Relaxed structures from a DFT study of the reaction O-H* + Ga(tBu)3 → O-Ga(tBu)2* + isobutane (first ligand exchange) on hydroxylated β-Ga2O3(010), with 5.8 terminal OH and 5.8 bridging OH per nm²

They can include metastable forms and reference structures, such as a clean host or a free molecule. Learned potentials proposed many of the starting structures, and made any amorphous part.

A slab (C12Ga49H59O88), relaxed in r2SCAN+rVV10 with the first 64 atoms held:
208
Lattice="11.595 0 0 -2.9132 11.8541 0 0 0 30" pbc="T T F"
H 0.086 2.013 6
H 5.876 2.017 6.003
H 3.481 5.823 6.08
H 9.279 5.826 6.08
H 0.776 6.104 6.14
H 6.575 6.106 6.142
H 3.143 9.469 6.338
H 8.938 9.467 6.337
O 2.661 6.245 6.365
O 8.458 6.245 6.366
O -0.102 5.953 6.536
O 5.697 5.956 6.537
O 2.764 10.25 6.752
O 8.56 10.249 6.75
O -0.211 1.915 6.909
O 5.583 1.913 6.912
H -0.789 7.461 7.335
H 5.008 7.463 7.335
H 4.661 0.448 7.402
H 10.461 0.448 7.402
H -1.98 11.414 7.382
H 3.818 11.414 7.382
H 4.384 3.201 7.571
H 10.173 3.206 7.567
Ga 0.117 4.928 8.009
Ga 5.914 4.929 8.009
Ga 2.827 6.977 7.999
Ga 8.624 6.977 8
O 1.466 0.061 8.066
O 7.263 0.061 8.067
O -1.32 7.886 8.054
O 4.477 7.888 8.054
O 1.3 11.826 8.139
O 7.098 11.827 8.137
O 1.547 3.789 8.156
O 7.344 3.789 8.156
O 4.306 3.982 8.152
O 10.102 3.982 8.155
O 1.374 8.075 8.207
O 7.172 8.075 8.207
Ga 1.709 9.922 8.244
Ga 7.506 9.922 8.243
Ga 1.116 1.959 8.26
Ga 6.912 1.959 8.261
Ga 2.921 4.041 9.534
Ga 8.717 4.042 9.535
Ga 4.236 1.048 9.645
Ga 10.034 1.049 9.644
O 2.686 2.036 9.598
O 8.483 2.036 9.598
O 0.06 5.902 9.586
O 5.857 5.903 9.587
O 2.857 5.961 9.554
O 8.654 5.961 9.555
Ga -0.029 7.827 9.558
Ga 5.768 7.827 9.558
O 0.17 9.835 9.603
O 5.967 9.835 9.604
Ga -1.381 10.825 9.586
Ga 4.416 10.825 9.586
O 2.834 9.941 9.747
O 8.632 9.941 9.747
O 0.026 1.931 9.768
O 5.823 1.93 9.769
O -1.293 7.88 11.031
O 4.505 7.878 11.04
O 7.34 3.844 11.137
O 1.541 3.852 11.133
O 4.149 3.985 11.051
O 9.949 3.973 11.056
Ga -0.038 4.842 11.078
Ga 5.766 4.838 11.072
Ga 2.899 7.002 11.072
Ga 8.695 7.002 11.067
O 1.331 8.014 11.139
O 7.127 8.012 11.139
O 10.074 0.047 11.184
O 4.273 0.052 11.19
Ga 1.328 1.876 11.218
Ga 7.124 1.872 11.223
Ga 1.551 9.996 11.213
Ga 7.342 9.99 11.21
O -1.406 11.821 11.152
O 4.395 11.816 11.157
Ga 8.792 4.031 12.581
Ga 2.983 4.054 12.567
O 0.036 5.897 12.589
O 5.847 5.896 12.578
O 8.615 5.943 12.573
O 2.804 5.968 12.595
Ga -0.123 7.818 12.551
Ga 5.666 7.815 12.57
O 0.093 9.806 12.641
O 5.884 9.802 12.642
Ga 4.352 1.073 12.732
Ga 10.15 1.06 12.725
O 0.162 1.939 12.748
O 2.771 2.069 12.655
O 8.575 2.056 12.664
O 2.706 9.945 12.749
O 8.5 9.944 12.741
Ga -1.48 10.809 12.698
Ga 4.318 10.818 12.715
O 5.972 1.923 12.75
O 4.278 4.01 14.013
O 10.093 3.981 14.047
O 4.375 7.845 14.018
O -1.435 7.872 13.967
Ga 0.068 4.897 14.122
Ga 5.874 4.882 14.098
Ga 2.786 6.967 14.14
Ga 8.588 6.959 14.097
O 7.038 7.947 14.148
O 10.075 0.029 14.243
Ga 1.411 1.915 14.236
O 1.626 3.92 14.176
O 7.431 3.895 14.187
O 1.225 7.953 14.165
Ga 7.231 9.949 14.225
Ga 1.434 9.97 14.229
O -1.431 11.839 14.234
O 4.266 0.042 14.253
Ga 7.219 1.898 14.27
O 4.369 11.83 14.27
Ga 3.194 4.005 15.539
Ga 5.482 7.841 15.538
Ga -0.346 7.876 15.493
O 2.778 2.165 15.62
O 8.626 2.166 15.641
Ga 8.996 4.013 15.571
O 8.654 5.887 15.612
O 0.054 5.982 15.642
O 5.903 5.956 15.609
O 0.018 9.716 15.59
O 5.826 9.683 15.567
O 5.843 1.958 15.666
O 2.836 5.897 15.672
O 2.721 9.894 15.732
Ga 4.218 1.04 15.816
Ga 10.034 1.01 15.813
O 0.081 1.968 15.77
O 8.528 9.895 15.762
Ga -1.427 10.822 15.779
Ga 4.38 10.786 15.806
H 5.768 2.745 16.241
H 5.466 5.467 16.347
H 9.162 6.449 16.291
H -0.444 5.526 16.363
H 3.345 6.407 16.372
H 7.965 10.376 16.438
H 0.658 1.563 16.459
H 2.191 10.291 16.463
O 4.547 4.027 16.853
O -1.578 7.629 16.87
H 9.406 8.375 16.932
O 4.417 7.512 17.019
H -0.833 3.482 17.075
O 10.124 4.212 17.108
O 7.287 11.716 17.202
O 1.511 0.024 17.259
O 1.484 11.847 17.274
O 4.568 11.479 17.449
H 1.241 4.666 17.465
H 4.076 8.279 17.486
H 6.412 11.603 17.621
H 0.621 11.739 17.703
H 6.705 0.107 17.757
H 4.251 4.057 17.768
H 7.842 6.039 17.809
H -2.181 11.723 17.811
H 0.345 7.019 18.156
H 8.748 2.08 18.293
H -0.155 1.882 18.441
C 1.511 4.523 18.518
H 7.288 4.526 18.535
H 2.524 4.944 18.642
H 1.567 3.453 18.72
C 7.537 5.574 18.746
H 6.606 6.072 19.058
H 9.434 7.607 19.121
C 0.693 6.763 19.157
H 1.75 7.064 19.236
C 8.778 2.018 19.384
Ga 10.23 4.564 19.42
C -0.341 1.791 19.515
C 0.557 5.271 19.457
H 8.687 0.954 19.65
H 11.087 0.723 19.717
H 7.883 2.52 19.762
C 8.602 5.714 19.834
H 0.125 7.377 19.857
H 0.575 2.081 20.034
C 10.054 2.614 19.978
C 8.947 7.194 20.004
H 8.03 7.772 20.196
C 1.032 5.039 20.897
H 9.609 7.356 20.859
H 2.047 5.441 21.034
H 7.596 4.221 21.091
H 1.064 3.979 21.16
C 7.985 5.239 21.154
H 7.141 5.893 21.418
C 9.986 2.471 21.504
H 0.389 5.544 21.626
H 9.951 1.405 21.772
H 9.099 2.937 21.931
H 10.859 2.897 22.004
H 8.694 5.278 21.986

A slab (C12Ga49H59O88), relaxed in r2SCAN+rVV10 with the first 64 atoms held:
208
Lattice="11.595 0 0 -2.9132 11.8541 0 0 0 30" pbc="T T F"
H 0.086 2.013 6
H 5.876 2.017 6.003
H 3.481 5.823 6.08
H 9.279 5.826 6.08
H 0.776 6.104 6.14
H 6.575 6.106 6.142
H 3.143 9.469 6.338
H 8.938 9.467 6.337
O 2.661 6.245 6.365
O 8.458 6.245 6.366
O -0.102 5.953 6.536
O 5.697 5.956 6.537
O 2.764 10.25 6.752
O 8.56 10.249 6.75
O -0.211 1.915 6.909
O 5.583 1.913 6.912
H -0.789 7.461 7.335
H 5.008 7.463 7.335
H 4.661 0.448 7.402
H 10.461 0.448 7.402
H -1.98 11.414 7.382
H 3.818 11.414 7.382
H 4.384 3.201 7.571
H 10.173 3.206 7.567
Ga 0.117 4.928 8.009
Ga 5.914 4.929 8.009
Ga 2.827 6.977 7.999
Ga 8.624 6.977 8
O 1.466 0.061 8.066
O 7.263 0.061 8.067
O -1.32 7.886 8.054
O 4.477 7.888 8.054
O 1.3 11.826 8.139
O 7.098 11.827 8.137
O 1.547 3.789 8.156
O 7.344 3.789 8.156
O 4.306 3.982 8.152
O 10.102 3.982 8.155
O 1.374 8.075 8.207
O 7.172 8.075 8.207
Ga 1.709 9.922 8.244
Ga 7.506 9.922 8.243
Ga 1.116 1.959 8.26
Ga 6.912 1.959 8.261
Ga 2.921 4.041 9.534
Ga 8.717 4.042 9.535
Ga 4.236 1.048 9.645
Ga 10.034 1.049 9.644
O 2.686 2.036 9.598
O 8.483 2.036 9.598
O 0.06 5.902 9.586
O 5.857 5.903 9.587
O 2.857 5.961 9.554
O 8.654 5.961 9.555
Ga -0.029 7.827 9.558
Ga 5.768 7.827 9.558
O 0.17 9.835 9.603
O 5.967 9.835 9.604
Ga -1.381 10.825 9.586
Ga 4.416 10.825 9.586
O 2.834 9.941 9.747
O 8.632 9.941 9.747
O 0.026 1.931 9.768
O 5.823 1.93 9.769
O 4.153 3.979 11.039
O 9.947 3.984 11.049
O -1.291 7.878 11.041
O 4.506 7.886 11.047
O 1.543 3.846 11.133
O 7.336 3.851 11.133
Ga -0.034 4.84 11.072
Ga 5.761 4.846 11.075
Ga 2.9 7.005 11.069
Ga 8.694 7.005 11.072
O 1.33 8.011 11.139
O 7.128 8.018 11.142
O 4.279 0.042 11.186
O 10.072 0.047 11.189
Ga 1.328 1.866 11.22
Ga 7.127 1.873 11.218
Ga 1.547 9.987 11.214
Ga 7.352 9.992 11.216
O -1.401 11.81 11.158
O 4.394 11.817 11.15
O 8.575 2.064 12.649
Ga 2.99 4.038 12.554
Ga 8.782 4.05 12.565
O 0.061 5.899 12.576
O 5.843 5.915 12.575
O 2.829 5.961 12.587
O 8.608 5.967 12.592
Ga -0.128 7.814 12.57
Ga 5.67 7.826 12.578
O 0.094 9.796 12.65
Ga 4.353 1.053 12.731
Ga 10.151 1.064 12.734
O 0.176 1.917 12.746
O 5.964 1.923 12.746
O 2.778 2.049 12.65
O 5.892 9.8 12.655
O 2.709 9.928 12.747
Ga -1.475 10.81 12.716
Ga 4.319 10.804 12.693
O 8.506 9.942 12.751
O 4.311 3.98 13.965
O 10.088 4.016 14.003
O -1.412 7.843 14.021
Ga 0.09 4.884 14.096
Ga 5.877 4.902 14.097
Ga 2.804 6.964 14.123
Ga 8.594 6.964 14.138
O 4.379 7.873 14.051
Ga 7.211 1.909 14.236
O 1.65 3.902 14.167
O 7.428 3.913 14.158
O 1.25 7.944 14.167
O 7.039 7.957 14.182
Ga 1.445 9.942 14.238
Ga 7.245 9.963 14.244
O 4.383 11.829 14.224
O 4.288 0.016 14.251
O 10.073 0.037 14.261
Ga 1.434 1.89 14.253
O -1.421 11.822 14.267
Ga 3.24 3.98 15.498
Ga 9.003 4.008 15.522
Ga -0.313 7.84 15.549
O 0.053 1.987 15.636
O 2.838 2.15 15.61
O 8.598 2.172 15.598
O 0.101 5.949 15.615
O 2.853 5.874 15.642
O 5.845 5.968 15.614
Ga 5.5 7.845 15.562
O 0.046 9.68 15.589
O 5.832 9.7 15.623
O 8.621 5.887 15.666
O 8.538 9.897 15.744
Ga 4.252 1.007 15.822
Ga 10.033 1.055 15.813
O 5.904 1.932 15.764
O 2.759 9.888 15.791
Ga -1.397 10.793 15.814
Ga 4.396 10.825 15.77
H 0.03 2.739 16.254
H 5.341 5.404 16.294
H -0.349 5.457 16.345
H 6.471 1.471 16.442
H 3.355 6.323 16.362
H 9.131 6.408 16.362
H 8.016 10.322 16.466
H 2.201 10.361 16.47
H 5.08 3.459 16.918
O 10.313 4.045 16.878
O 4.486 4.219 16.863
O -1.437 7.511 16.987
O 4.404 7.643 17.122
H 3.74 8.349 17.099
O 7.361 0.147 17.16
O 10.296 0.025 17.271
O 1.497 11.781 17.26
H -1.799 8.277 17.441
O -1.232 11.524 17.444
H 1.734 7.099 17.542
H 0.611 11.653 17.65
H 0.864 0.089 17.739
H 6.768 5.856 17.746
H 6.545 11.74 17.734
H 10.006 4.134 17.785
H 3.873 11.715 17.883
H 2.673 4.797 18.276
H 5.849 9.745 18.262
H 7.311 7.371 18.469
H 3.161 9.966 18.464
C 1.506 7.299 18.596
C 7.082 6.32 18.68
H 1.485 8.381 18.74
H 0.483 6.934 18.761
H 8.032 5.844 18.975
H 5.214 4.259 19.071
C 2.341 5.078 19.276
H 1.286 4.779 19.381
Ga 4.388 7.282 19.426
C 5.848 9.829 19.353
C 2.478 6.578 19.535
C 3.381 10.064 19.532
H 5.94 10.896 19.613
H 6.754 9.338 19.716
H 3.543 11.134 19.749
C 6.045 6.152 19.789
C 5.724 4.666 19.943
H 2.92 4.48 19.981
C 4.584 9.239 19.977
H 6.654 4.096 20.1
H 2.468 9.783 20.059
H 5.091 4.48 20.815
C 2.032 6.845 20.979
H 7.065 7.637 21.044
H 1.023 6.439 21.144
C 6.686 6.616 21.101
H 1.992 7.911 21.211
H 7.543 5.967 21.337
C 4.683 9.388 21.5
H 2.692 6.368 21.71
H 4.73 10.455 21.766
H 5.996 6.559 21.948
H 5.574 8.917 21.912
H 3.815 8.969 22.016

A slab (C12Ga49H59O88), relaxed in r2SCAN+rVV10 with the first 64 atoms held:
208
Lattice="11.595 0 0 -2.9132 11.8541 0 0 0 30" pbc="T T F"
H 0.086 2.013 6
H 5.876 2.017 6.003
H 3.481 5.823 6.08
H 9.279 5.826 6.08
H 0.776 6.104 6.14
H 6.575 6.106 6.142
H 3.143 9.469 6.338
H 8.938 9.467 6.337
O 2.661 6.245 6.365
O 8.458 6.245 6.366
O -0.102 5.953 6.536
O 5.697 5.956 6.537
O 2.764 10.25 6.752
O 8.56 10.249 6.75
O -0.211 1.915 6.909
O 5.583 1.913 6.912
H -0.789 7.461 7.335
H 5.008 7.463 7.335
H 4.661 0.448 7.402
H 10.461 0.448 7.402
H -1.98 11.414 7.382
H 3.818 11.414 7.382
H 4.384 3.201 7.571
H 10.173 3.206 7.567
Ga 0.117 4.928 8.009
Ga 5.914 4.929 8.009
Ga 2.827 6.977 7.999
Ga 8.624 6.977 8
O 1.466 0.061 8.066
O 7.263 0.061 8.067
O -1.32 7.886 8.054
O 4.477 7.888 8.054
O 1.3 11.826 8.139
O 7.098 11.827 8.137
O 1.547 3.789 8.156
O 7.344 3.789 8.156
O 4.306 3.982 8.152
O 10.102 3.982 8.155
O 1.374 8.075 8.207
O 7.172 8.075 8.207
Ga 1.709 9.922 8.244
Ga 7.506 9.922 8.243
Ga 1.116 1.959 8.26
Ga 6.912 1.959 8.261
Ga 2.921 4.041 9.534
Ga 8.717 4.042 9.535
Ga 4.236 1.048 9.645
Ga 10.034 1.049 9.644
O 2.686 2.036 9.598
O 8.483 2.036 9.598
O 0.06 5.902 9.586
O 5.857 5.903 9.587
O 2.857 5.961 9.554
O 8.654 5.961 9.555
Ga -0.029 7.827 9.558
Ga 5.768 7.827 9.558
O 0.17 9.835 9.603
O 5.967 9.835 9.604
Ga -1.381 10.825 9.586
Ga 4.416 10.825 9.586
O 2.834 9.941 9.747
O 8.632 9.941 9.747
O 0.026 1.931 9.768
O 5.823 1.93 9.769
O 4.149 3.983 11.05
O -1.293 7.875 11.033
O 4.506 7.878 11.042
O 7.342 3.847 11.138
O 1.541 3.852 11.131
O 9.947 3.979 11.059
Ga -0.037 4.843 11.077
Ga 5.765 4.838 11.072
Ga 2.9 7.001 11.072
Ga 8.694 6.997 11.074
O 1.331 8.012 11.138
O 7.127 8.008 11.138
O -1.406 11.821 11.149
O 10.074 0.047 11.184
O 4.275 0.052 11.19
Ga 1.328 1.876 11.216
Ga 7.125 1.874 11.223
Ga 1.55 9.995 11.213
Ga 7.343 9.988 11.208
O 4.397 11.818 11.156
Ga 8.791 4.038 12.586
Ga 2.983 4.052 12.565
O 0.041 5.892 12.591
O 5.842 5.892 12.579
O 2.809 5.966 12.594
O 8.614 5.95 12.591
Ga -0.123 7.813 12.551
Ga 5.67 7.811 12.57
O 0.095 9.802 12.639
O 5.886 9.8 12.64
Ga 4.356 1.075 12.731
Ga 10.149 1.063 12.723
O 0.16 1.945 12.746
O 2.772 2.065 12.651
O 8.576 2.061 12.662
O 2.708 9.946 12.746
O 8.503 9.934 12.734
Ga -1.479 10.803 12.691
Ga 4.321 10.817 12.711
O 5.974 1.928 12.75
O 4.273 4.005 14.013
O 4.379 7.847 14.021
O -1.421 7.86 13.981
O 10.078 3.997 14.06
Ga 0.066 4.887 14.122
Ga 5.869 4.877 14.099
Ga 2.795 6.963 14.141
Ga 8.594 6.964 14.124
O 7.036 7.943 14.147
O 10.077 0.028 14.239
Ga 1.416 1.905 14.228
O 1.628 3.915 14.17
O 7.429 3.898 14.197
O 1.239 7.954 14.161
Ga 7.233 9.948 14.218
Ga 1.444 9.976 14.228
O -1.429 11.832 14.225
O 4.272 0.047 14.253
Ga 7.227 1.897 14.267
O 4.372 11.83 14.262
Ga 3.18 4.002 15.532
Ga 5.494 7.841 15.537
Ga -0.304 7.871 15.486
O 2.773 2.157 15.618
O 8.639 2.16 15.627
Ga 8.976 4.022 15.584
O 5.886 5.946 15.611
O 0.077 5.964 15.637
O 0.034 9.717 15.58
O 5.834 9.686 15.57
O 5.845 1.958 15.665
O 2.831 5.901 15.678
O 8.621 5.906 15.657
O 2.728 9.903 15.738
O 8.532 9.883 15.727
Ga 4.218 1.043 15.819
Ga 10.046 1.007 15.808
O 0.085 1.974 15.756
Ga -1.426 10.803 15.763
Ga 4.387 10.79 15.799
H 5.81 2.721 16.27
H 5.434 5.457 16.341
H 9.138 6.442 16.335
H -0.416 5.538 16.374
H 3.357 6.402 16.37
H 7.984 10.327 16.427
H 0.664 1.613 16.462
H 2.198 10.316 16.462
O 4.5 4.041 16.865
O -1.456 7.573 16.894
O 4.442 7.516 17.028
O 10.059 4.242 17.139
H 10.688 3.508 17.167
O 7.322 11.758 17.234
H -1.841 8.331 17.339
O -1.378 11.805 17.272
O 1.488 11.847 17.275
O 4.607 11.498 17.432
H 4.106 8.29 17.489
H 7.642 3.157 17.626
H 1.036 3.972 17.634
H 6.435 11.605 17.615
H 6.771 0.165 17.741
H 0.621 11.722 17.691
H 4.201 4.083 17.778
H -2.196 11.714 17.78
H 7.068 4.656 18.406
H -0.202 1.81 18.471
H 8.483 6.977 18.466
C 7.27 3.591 18.56
C 1.223 4.257 18.678
H 1.235 5.348 18.725
H 6.305 3.097 18.762
H -0.304 7.181 18.757
H 9.038 1.469 18.866
H 2.237 3.899 18.922
H 1.288 1.739 19.421
C 0.251 2.108 19.422
Ga 9.94 4.42 19.496
C 0.221 3.617 19.647
C 8.537 7.023 19.555
C 8.238 3.319 19.713
H 7.571 1.259 19.825
C 8.516 1.82 19.756
C -0.557 7.174 19.815
H 8.507 8.085 19.848
H 7.621 6.567 19.938
C 9.787 6.348 20.127
H -0.713 8.22 20.126
H -0.29 1.566 20.199
H 0.309 6.809 20.372
H 9.114 1.542 20.627
C 7.527 3.693 21.016
H 7.177 4.726 21.021
C 0.711 3.881 21.075
H 6.644 3.05 21.151
H 1.689 3.402 21.235
H 0.834 4.945 21.283
C 9.648 6.336 21.658
H 0.027 3.471 21.825
H 8.164 3.549 21.893
H 8.744 5.835 22.001
H 9.602 7.372 22.025
H -1.092 5.864 22.149

A slab (C12Ga49H59O88), relaxed in r2SCAN+rVV10 with the first 64 atoms held:
208
Lattice="11.595 0 0 -2.9132 11.8541 0 0 0 30" pbc="T T F"
H 0.086 2.013 6
H 5.876 2.017 6.003
H 3.481 5.823 6.08
H 9.279 5.826 6.08
H 0.776 6.104 6.14
H 6.575 6.106 6.142
H 3.143 9.469 6.338
H 8.938 9.467 6.337
O 2.661 6.245 6.366
O 8.458 6.245 6.366
O -0.102 5.953 6.536
O 5.697 5.956 6.538
O 8.56 10.249 6.75
O 2.764 10.25 6.752
O -0.211 1.915 6.909
O 5.583 1.913 6.912
H -0.789 7.461 7.334
H 5.008 7.463 7.335
H 4.661 0.448 7.402
H 10.461 0.448 7.402
H -1.98 11.414 7.382
H 3.818 11.414 7.382
H 4.384 3.201 7.571
H 10.173 3.206 7.567
Ga 0.117 4.928 8.009
Ga 5.914 4.929 8.009
Ga 2.827 6.977 7.999
Ga 8.624 6.977 8
O 1.466 0.061 8.066
O 7.262 0.062 8.067
O -1.32 7.886 8.054
O 4.476 7.888 8.054
O 1.3 11.826 8.138
O 7.098 11.827 8.137
O 1.547 3.789 8.156
O 7.344 3.789 8.156
O 4.306 3.982 8.152
O 10.102 3.982 8.155
O 1.374 8.075 8.206
O 7.172 8.075 8.206
Ga 1.709 9.922 8.244
Ga 7.506 9.922 8.244
Ga 1.116 1.959 8.26
Ga 6.912 1.959 8.261
Ga 2.921 4.041 9.534
Ga 8.717 4.042 9.535
Ga 4.236 1.048 9.644
Ga 10.034 1.049 9.644
O 2.686 2.036 9.598
O 8.483 2.036 9.598
O 0.06 5.902 9.586
O 5.857 5.903 9.587
O 2.857 5.961 9.554
O 8.654 5.961 9.554
Ga -0.03 7.827 9.558
Ga 5.768 7.827 9.558
O 0.17 9.834 9.603
O 5.967 9.835 9.604
Ga -1.381 10.825 9.586
Ga 4.416 10.825 9.586
O 2.834 9.941 9.747
O 8.632 9.941 9.747
O 0.026 1.931 9.768
O 5.823 1.93 9.769
O 4.151 3.981 11.048
O -1.294 7.878 11.034
O 4.507 7.878 11.042
O 7.341 3.846 11.139
O 1.541 3.85 11.13
O 9.947 3.976 11.058
Ga -0.037 4.839 11.071
Ga 5.766 4.838 11.071
Ga 2.9 7.002 11.072
Ga 8.695 6.997 11.074
O 1.332 8.014 11.139
O 7.127 8.009 11.139
O 10.073 0.047 11.185
O 4.276 0.052 11.19
Ga 1.33 1.874 11.215
Ga 7.124 1.872 11.225
Ga 1.553 9.996 11.214
Ga 7.342 9.988 11.209
O -1.405 11.819 11.15
O 4.397 11.817 11.158
O 2.774 2.062 12.647
Ga 2.984 4.05 12.562
Ga 8.789 4.035 12.585
O 0.039 5.895 12.579
O 5.846 5.893 12.577
O 8.618 5.95 12.591
O 2.808 5.965 12.593
Ga -0.123 7.816 12.553
Ga 5.67 7.813 12.571
O 0.097 9.803 12.64
O 5.886 9.802 12.644
Ga 4.357 1.073 12.732
Ga 10.149 1.06 12.726
O 0.161 1.94 12.743
O 8.575 2.059 12.668
O 8.502 9.937 12.737
O 2.709 9.95 12.749
Ga -1.479 10.801 12.692
Ga 4.323 10.821 12.718
O 5.976 1.927 12.754
O 4.278 4.002 14.008
O 4.378 7.847 14.019
O -1.422 7.871 13.986
O 10.084 3.982 14.05
Ga 0.069 4.876 14.098
Ga 5.872 4.877 14.096
Ga 2.794 6.963 14.139
Ga 8.597 6.967 14.121
O 7.037 7.942 14.15
O 10.077 0.029 14.245
Ga 1.415 1.901 14.224
O 1.632 3.908 14.157
O 7.435 3.902 14.199
O 1.24 7.958 14.163
Ga 7.236 9.947 14.224
Ga 1.443 9.977 14.231
O -1.429 11.829 14.226
O 4.273 0.048 14.255
Ga 7.227 1.902 14.276
O 4.375 11.834 14.273
Ga 3.18 3.999 15.521
Ga 5.486 7.843 15.539
Ga -0.301 7.868 15.491
O 2.771 2.156 15.612
Ga 9 4.022 15.584
O 0.071 5.958 15.598
O 5.888 5.951 15.606
O 0.031 9.718 15.588
O 5.833 9.685 15.573
O 5.846 1.964 15.672
O 8.636 2.171 15.652
O 2.828 5.893 15.671
O 8.653 5.909 15.653
O 2.73 9.904 15.739
O 8.539 9.87 15.739
Ga 4.219 1.045 15.82
Ga 10.043 1.01 15.816
O 0.087 1.968 15.752
Ga -1.425 10.808 15.77
Ga 4.39 10.792 15.811
H 5.796 2.735 16.267
H -0.401 5.513 16.339
H 5.447 5.469 16.344
H 9.189 6.432 16.33
H 0.666 1.577 16.444
H 3.347 6.398 16.367
H 7.985 10.321 16.433
H 2.198 10.31 16.465
O 4.486 4.02 16.865
O -1.404 7.548 16.938
O 4.417 7.509 17.016
O 10.12 4.252 17.122
H 10.722 3.496 17.17
O 7.326 11.736 17.219
H -1.891 8.305 17.275
O -1.404 11.842 17.264
O 1.489 11.848 17.276
O 4.59 11.498 17.448
H 7.304 4.85 17.532
H 4.069 8.277 17.478
H 6.454 11.621 17.644
H 0.628 11.731 17.705
H 6.728 0.127 17.755
H 4.198 4.092 17.779
H 0.884 6.115 17.842
H -2.224 11.734 17.767
H 8.046 7.153 18.041
H 8.747 2.025 18.346
H -0.152 2.143 18.337
H 1.335 4.557 18.552
C 7.066 4.748 18.598
H 6.063 5.184 18.727
H 7.002 3.686 18.834
C 1.13 5.612 18.777
H 2.073 6.056 19.137
C 7.927 6.988 19.114
H -0.628 7.729 19.089
C 8.899 1.924 19.425
C -0.22 2.131 19.43
Ga 9.938 4.708 19.384
H 6.916 7.334 19.376
C 8.066 5.505 19.469
H 9.055 0.856 19.638
H 8.641 7.623 19.64
H -0.153 1.071 19.723
H 0.668 2.635 19.817
C 0.032 5.785 19.83
H 7.966 2.208 19.917
C 10.075 2.745 19.952
C -0.24 7.28 20.001
H 0.691 7.805 20.265
H -0.952 7.468 20.81
C 7.652 5.333 20.937
H 0.929 4.247 21.123
H 6.652 5.76 21.103
H 7.609 4.282 21.23
C 0.582 5.28 21.169
C 10.079 2.591 21.478
H 1.442 5.897 21.466
H 8.335 5.845 21.623
H 10.104 1.522 21.738
H 9.183 3.01 21.942
H -0.65 3.055 21.95
H -0.155 5.35 21.974
